Within MACE-MPA-0 (machine-learned potential), Zn2HfGeO6 (R3) is found to have a shear modulus (Hill average) of 85.59 GPa, a Young's modulus (Hill average) of 218.8 GPa, an elastic constant C11 of 326.5 GPa, an elastic constant C12 of 136.6 GPa, an elastic constant C13 of 97.91 GPa and an elastic constant C33 of 211.8 GPa.
Within MACE-MPA-0 (machine-learned potential), Ag2Co7Sn3 (P3m1) is found to have a shear modulus (Hill average) of 20.45 GPa, a Young's modulus (Hill average) of 57.76 GPa, an elastic constant C11 of 216.6 GPa, an elastic constant C12 of 110.4 GPa, an elastic constant C13 of 84.49 GPa and an elastic constant C33 of 101.5 GPa.
InGaAlP3 (P3m1) (cell parameters taken from InGaAlAs3) was studied in SevenNet-0 (machine-learned potential), where its shear modulus (Hill average) equals 31.16 GPa, its Young's modulus (Hill average) equals 72.10 GPa, its elastic constant C11 equals 77.33 GPa, its elastic constant C12 equals 13.67 GPa, its elastic constant C13 equals 12.58 GPa and its elastic constant C33 equals 83.04 GPa.
cobalt metal (Fd-3m) was studied in PET-OMat-S (machine-learned potential), where its shear modulus (Hill average) equals 77.56 GPa, its Young's modulus (Hill average) equals 202.4 GPa and its energy relative to the hcp structure equals 205.9 meV/atom. Experiment gives Co (P63/mmc) a shear modulus of 76.532 GPa and a Young's modulus of 210 GPa (298 K).